{"formula": "tetragonal TiH₂(101)/HfO₂(001) (Pbca)", "xc": "r2SCAN+rVV10", "remark": "this method failed a lab check: work of separation", "W_sep [J m-2]": 1.57}
{"formula": "I-42d CdGeAs2(110) on I-42d AgAlSe2(110)", "xc": "r2SCAN+rVV10", "W_sep [J m-2]": 1.17, "shortest interatomic distance across the interface [angstrom]": 2.41, "interfacial dipole [eV]": -0.21}
{"formula": "tetragonal CuGaTe₂(110)/orthorhombic LaYO₃(100)", "xc": "r2SCAN+rVV10", "W_sep [J m-2]": 1.17, "shortest interatomic distance across the interface [angstrom]": 1.84, "interfacial dipole [eV]": 1.14}
{"formula": "CoAl(110) on a CrB-structured NbB(010) substrate", "xc": "r2SCAN+rVV10", "W_sep [J m-2]": 4.25, "work of adhesion (limited to the metal's work of cohesion) [J m-2]": 4.25, "Young contact angle θ_Y [degrees]": 54, "interfacial distance [angstrom]": 2.22}
{"formula": "rhombohedral Bi₂Se₃(0001)/rock-salt KI(100)", "xc": "r2SCAN+rVV10", "W_sep [J m-2]": 0.21, "shortest interatomic distance across the interface [angstrom]": 3.65, "interfacial dipole [eV]": 0.15}
{"formula": "orthorhombic CaTi₂O₄(001)/hexagonal InGaO₃(0001)", "xc": "r2SCAN+rVV10", "remark": "this method failed a lab check: work of separation", "W_sep [J m-2]": 2.39}
{"formula": "hexagonal Yb₃Si₅(101̄0)/4H-CdBr₂(0001) [4H polytype]", "xc": "r2SCAN+rVV10", "remark": "this method failed a lab check: work of separation", "W_sep [J m-2]": 0.36}
{"formula": "tetragonal ZrAl₃(001)/orthorhombic LaAsTe(001)", "xc": "r2SCAN+rVV10", "remark": "this method failed a lab check: work of separation", "W_sep [J m-2]": 1.36}